PET-OMAD-S (machine-learned potential) gives BaSrAgBi in F4̄3m a volume per atom of 33.5 A^3/atom. DFT (PBEsol) predicts that KCdCO₃H in P6̄m2 has an electron band mass of 0.34 m_e. MS-PBEl predicts that Nb₂Ti₄Mo₃ in P3̄m1 has a density of electronic states g(E) within roughly 0.2 eV on either side of the Fermi level of 1.456 states/eV per atom. r2SCAN+D3(BJ) predicts that C32H22Br2O2 in P-1 (remark: doubtful) has a direction-averaged hole mass mh (harmonic mean) of 1.466 m_e. DFT (PBEsol) predicts that Mg₃Nb₆O₁₁ in P3̄m1 (-0.75% biaxial strain in the (10-10) plane) (remark: doubtful: the gap is so narrow that the bands may be crossed or inverted) has a calculated smallest direct gap of 0.649 eV. HSE06 hybrid DFT predicts that ordered In₀.₂₅Ga₀.₇₅P₀.₂₅Sb₀.₇₅ in Amm2 (-3% biaxial strain in the (100) plane) has a calculated bandgap of 0.50 eV. PET-OMat-S (machine-learned potential) predicts that UHg₂ in P6/mmm (remark: without LO-TO splitting) has a maximum zone-center phonon frequency (no LO-TO splitting) of 112 cm-1. HSE06+D3(BJ) gives Zr₂NbMoS₈ in Imm2 a calculated bandgap of 0.00 eV.